Calculated properties

| compound | symmetry | theory | result |
|---|---|---|---|
| tantalum palladium selenide Ta₂PdSe₇ | C2/m | r2SCAN+rVV10 | electrons per atom (filled shells, Pd 4d) 8.8; band centre from the Fermi level (filled shells, Pd 4d) -3.98 eV; electrons per atom (filled shells, Ta 5d) 3.7; electrons per atom (filled shells, Se 4p) 4.3; band centre from the Fermi level (filled shells, Se 4p) -3.42 eV |
| intermetallic Y₂ScCu₃ | P4/mmm | r2SCAN meta-GGA | electrons per atom (filled shells, Y 4d) 2.3; band centre from the Fermi level (filled shells, Y 4d) -2.00 eV; electrons per atom (filled shells, Sc 3d) 1.9; band centre from the Fermi level (filled shells, Sc 3d) -1.86 eV; electrons per atom (filled shells, Cu 3d) 9.7; band centre from the Fermi level (filled shells, Cu 3d) -3.23 eV |
| ruthenium vanadium sulfide RuV₃S₆ | P1̄ | r2SCAN meta-GGA | resistivity times mean free path along worst axis 178 ×10⁻¹⁶ Ω m²; spin polarisation of current 95 % |
| lanthanum zinc titanate (La₂ZnTiO₆) | R3̄ | r2SCAN meta-GGA | energy above hull 10 meV/atom; cohesive energy 6.37 eV/atom; density 6.59 g/cm³ |
| NaLiB₂N₂H₁₀ | P1̄ | r2SCAN meta-GGA | elastic constant (C24) 1.9 GPa; elastic constant (C25) -1.7 GPa; elastic constant (C26) -0.5 GPa; elastic constant (C34) 3.8 GPa; elastic constant (C35) -2.9 GPa; elastic constant (C36) -0.2 GPa |
| calcium scandium antimonide Ca₂Sc₃Sb₄ | P2₁/c | r2SCAN+rVV10 | states at the Fermi level per eV per atom of its element (Ca 3d) 0.28; states at the Fermi level per eV per atom of its element (Sc 3d) 0.97; states at the Fermi level per eV per atom of its element (Sb 5s) 0.004; states at the Fermi level per eV per atom of its element (Sb 5p) 0.050 |
| C₇H₅CuN₅O₃ | P1̄ | r2SCAN+rVV10 | distance to the next valence band of its spin 0.11 eV |
| barium copper iron fluoride Ba₂Cu₂FeF₁₂ | P1̄ | HSE06 hybrid DFT | sizes of the largest moments within atomic spheres (Fe) 4.08 μB; sizes of the largest moments within atomic spheres (Cu) 1.06 μB; sizes of the largest moments within atomic spheres (F) 0.14 μB |
| K3NaS2 | Ibam | r2SCAN+rVV10 | mean Bader charge (K) 0.78 e; mean Bader charge (Na) 0.82 e; mean Bader charge (S) -1.58 e |
| strontium nickel cobalt fluoride SrNiCo₂F₈ | P2/m | HSE06 hybrid DFT | computed band gap 5.16 eV |
| Ca2Pd4Sn3Ge | P-4m2 | r2SCAN meta-GGA | colour CIELAB (L*) 86; colour CIELAB (a*) -2; colour CIELAB (b*) 20; colour CIELAB (C*) 20 |
| rubidium nickel fluoride RbNi₂F₆ | Fd3̄m | r2SCAN+U | wavelength (dip in reflectance) 680 nm; reflectance (dip in reflectance) 0.0 % |